Simulation summary

Within DFT (LDA), KNaPdH4 (I-4m2, no. 119) (remark: doubtful: it includes the strain energy of another functional's geometry) is found to have a formation enthalpy of -0.34 eV/atom.